Computed values

compound; space group; case; theory; surface energy [J/m²]
AlGa2As3 (100); Imm2; t_film = 6.0 Å; PBEsol; 0.78